{"compound": "Pd4AuSn", "space_group": "C2/m", "system": "(100) surface, 8.4 Å film", "method": "DFT (PBEsol)", "surface formation energy [J m⁻²]": 1.65}
{"compound": "Ta2Nb5 intermetallic", "space_group": "R-3m", "system": "(10-11) face, 7.9 Å thick layer", "method": "vdW-DF-C09", "remark": "doubtful: it includes the strain energy of another functional's geometry", "surface formation energy [J m⁻²]": 2.98}